[transition-state theory on rev-vdW-DF2//r2SCAN+rVV10] amorphous SiO2 with 4.1 OH/nm², reaction Ru(tmm)(CO)3 → Ru(tmm)(CO)2* + CO (Ru(tmm)(CO)3 = tricarbonyl(trimethylenemethane)ruthenium) at a full inhibitor layer of trimethoxy(propyl)silane (bound by Si(nPr)(OMe)3 + H* → SiC5H13O2* + CH4O; 2.8 per nm²), less one molecule per cell,, 1.45 nm² surface unit cell, gas-phase pressure of 10 Pa (remark: not checked against measurements; an unconfirmed saddle; one patch of a glass that a learned potential made; the separated products may be too high; the slab has a lower form; with estimated vibrations): log10 of the net rate per site in s⁻¹ at 150 °C, ignoring competing reactions = -16.5, log10 of the net rate per site in s⁻¹ at 250 °C, ignoring competing reactions = -13.7, log10 of the net rate per site in s⁻¹ at 350 °C, ignoring competing reactions = -11.8